We ran ωB97M-V//r2SCAN+rVV10 on the reaction H2(g) + C2H5* → H* + C2H6(g) (exchange with a surface group; the molecule's H atom bonds to the surface group's C atom, and the rest of the molecule stays on the surface) at a surface Al atom on H-terminated AlN(0001) apart from the reaction site (H on three top atoms in four, a neighbouring Al bears H, 1.00 nm² cell) (remark: not checked against measurements) and found that its E_ads of the unreacted molecule (negative = bound) is -0.40 eV, its E(separated products) − E(separated reactants) is 0.18 eV, its energy of the adsorbed products relative to the separated reactants, before desorption is -0.15 eV and its desorption energy of the gas-phase product is 0.32 eV.
When the reaction H(g) + Cl* → HCl(g) (abstraction by a radical) at a surface Ge atom next to Ge on Si(001)-(2×1):Cl (2.36 nm² cell) is calculated with HSE06-D3(BJ)//r2SCAN+rVV10 with a ωB97M-V cluster correction (remark: not checked against measurements), the E_ads of the unreacted molecule (negative = bound) is 0.01 eV, the E(separated products) − E(separated reactants) is -0.90 eV, the energy of the adsorbed products relative to the separated reactants, before desorption is -1.18 eV and the desorption energy of the gas-phase product is 0.28 eV.
When the reaction O-Si(SiCl3)Cl2* + H2O → O-Si(SiCl3)Cl(OH)* + HCl (co-reactant's ligand exchange; following O-H* + Si2Cl6 → O-Si(SiCl3)Cl2* + HCl; the grafted Si is bonded to one O of the surface; SiCl3 = trichlorosilyl) on alpha-cristobalite SiO₂ (101) surface, single silanol coverage 4.9 /nm² (1.63 nm² cell) is calculated with rev-vdW-DF2//r2SCAN+rVV10 (remark: not checked against measurements), the E_ads of the unreacted molecule (negative = bound) is -0.58 eV, the E(separated products) − E(separated reactants) is -0.28 eV, the energy of the adsorbed products relative to the separated reactants, before desorption is -0.67 eV and the desorption energy of the gas-phase product is 0.38 eV.
When the reaction SnCl2(g) → SnCl2* (addition to dangling bonds; the Sn atom bridges the two sites) at the two atoms of one dimer (bare Si and bare Si) on otherwise saturated H/Si(001)-(2×1) surface (2.36 nm² cell) is calculated with rev-vdW-DF2//r2SCAN+rVV10 (remark: not checked against measurements; one of the step's bonds has already formed), the binding energy of the reactant to the surface (negative if bound) is -1.34 eV.
We ran HSE06-D3(BJ)//r2SCAN+rVV10 with a ωB97M-V cluster correction on the etch step Cl2(g) → Cl (held as an anion, near the surface but with no covalent bond to it) + Cl (on the site's own Ge and its neighbour Ge), with the surface's Ge-Ge parted (the first reaction of Cl2 near the Ge-Ge back bond of (*Ge)2(*GeCl)GeCl) on Ge(100)-(2×1) passivated with one Cl per dimer atom (two per dimer) (1.28 nm² cell) (remark: not checked against measurements) and found that its adsorption energy E_ads prior to reaction, with negative values for exothermic adsorption is -0.17 eV and its ΔE from the separated reactants to the product is 0.38 eV.
We ran rev-vdW-DF2//r2SCAN+rVV10 on the reaction N-H* + MoO2Cl2 → N-MoO2Cl* + HCl (first ligand exchange) on GaN(101̄0) fully covered by NH₂ on the top Ga sites and H on the top N sites, one per site (0.99 nm² cell) (remark: not checked against measurements) and found that its E_ads of the unreacted molecule (negative = bound) is -1.44 eV, its E(separated products) − E(separated reactants) is -0.02 eV, its best-site reaction energy including product desorption, from separated reactants to separated products (best of the sites found) is -0.38 eV, its energy of the adsorbed products relative to the separated reactants, before desorption is -1.51 eV and its desorption energy of the gas-phase product is 1.48 eV.
We ran rev-vdW-DF2//r2SCAN+rVV10 on the etch step Cl2(g) → Cl (on 1 Hf and 1 O) + Cl (on 1 Hf) (Cl2 breaking its Cl-Cl bond) on bare a-HfO₂ (1.19 nm² cell) (remark: not checked against measurements; one patch of a glass that a learned potential made) and found that its adsorption energy E_ads prior to reaction, with negative values for exothermic adsorption is -0.72 eV and its ΔE from the separated reactants to the product is -1.22 eV.
When the reaction PH3(g) → PH2* + H* (dissociative adsorption; PH2 goes to the Si atom and H to the C atom) at an atom of a step's edge and the lower terrace's nearest (bare C and bare Si) on otherwise H-covered 4H-SiC(0001) with bilayer steps (2.62 nm² cell) is calculated with HSE06-D3(BJ)//r2SCAN+rVV10 (remark: not checked against measurements), the E_ads of the unreacted molecule (negative = bound) is -1.82 eV and the ΔE_rxn from the separated reactants to the product is -3.97 eV.
When the reaction C-H* + Hf(NMe2)4 → C-Hf(NMe2)3* + HNMe2 (ligand exchange on a hydrogen-ended surface) on diamond(111), with one H on each top C atom (0.88 nm² cell) is calculated with ωB97M-V//r2SCAN+rVV10 (remark: not checked against measurements; crowded by its periodic images), the E_ads of the unreacted molecule (negative = bound) is -0.92 eV.
When the ligand transfer F* + SiHCl(CH3)2 → Cl* + SiHF(CH3)2, which hands Cl to a top Al atom (originally bonded to 2 O and 2 F) on a-Al₂O₃ surface, F surface density 7.2 nm⁻² (1.11 nm² cell) is calculated with rev-vdW-DF2//r2SCAN+rVV10 (remark: not checked against measurements; one patch of a glass that a learned potential made; the surface is metastable, as it has a lower form), the adsorption energy E_ads prior to reaction, with negative values for exothermic adsorption is -0.78 eV, the energy of reaction between the separated reactants and the separated products is -0.12 eV, the ΔE from separated reactants to adsorbed products, prior to desorption is -0.44 eV and the desorption energy of the volatile product is 0.33 eV.